{"compound": "NbVZrSb", "space_group": "No. 139", "method": "r²SCAN", "enthalpy of formation [eV atom⁻¹]": -0.19}
{"compound": "InSbSeTe2", "space_group": "No. 160", "method": "r2SCAN+D3(BJ)", "enthalpy of formation [eV atom⁻¹]": -0.33}
{"compound": "ZrTe", "space_group": "No. 186", "method": "vdW-DF-cx", "enthalpy of formation [eV atom⁻¹]": -0.33}
{"compound": "Be3MgTe4", "space_group": "No. 215", "method": "BLYP", "remark": "doubtful: it includes the strain energy of another functional's geometry", "enthalpy of formation [eV atom⁻¹]": -0.54}
{"compound": "Pd4Co3Fe3", "space_group": "No. 156", "method": "HSE", "enthalpy of formation [eV atom⁻¹]": -0.16}
{"compound": "KH2PO3Te", "space_group": "No. 8", "method": "WC", "enthalpy of formation [eV atom⁻¹]": -1.39}
{"compound": "Pt2VSSe5", "space_group": "No. 156", "method": "MACE-MPA-0 (machine-learned potential)", "remark": "doubtful: it includes the strain energy of another functional's geometry", "enthalpy of formation [eV atom⁻¹]": -0.44}
{"compound": "BaOCl", "space_group": "C2/m", "method": "r2SCAN+rVV10", "remark": "doubtful: it includes the strain energy of another functional's geometry", "enthalpy of formation [eV atom⁻¹]": -2.29}
{"compound": "TaWTe4", "space_group": "No. 35", "method": "rSCAN", "remark": "doubtful: it includes the strain energy of another functional's geometry", "enthalpy of formation [eV atom⁻¹]": -0.23}
{"compound": "Ga5Al2As4Bi3", "space_group": "No. 160", "method": "GGA-PBEsol", "enthalpy of formation [eV atom⁻¹]": -0.10}
{"compound": "Ga2TaZr3", "space_group": "No. 164", "method": "HSE", "remark": "doubtful: it includes the strain energy of another functional's geometry", "enthalpy of formation [eV atom⁻¹]": -0.45}
{"compound": "YbTlBr3", "space_group": "No. 221", "method": "MACE-MPA-0 (machine-learned potential)", "enthalpy of formation [eV atom⁻¹]": -1.71}